DFT results

formula  space group  system  method  result
ordered ScGa0.5Al0.5S3  R3, no. 146  +2% [0001] uniaxial strain, lateral dimensions fixed  B3LYP  theoretical E_gap 2.9 eV
ordered Ge0.75Sn0.25Se0.875Te0.125  Pm, no. 6  +3% (001) biaxial strain, out-of-plane dimension fixed  r²SCAN  mean NN distance 2.624 Å; shortest bond length from Se to its first coordination sphere 2.516 Å; maximum first-shell bond length around selenium 3.447 Å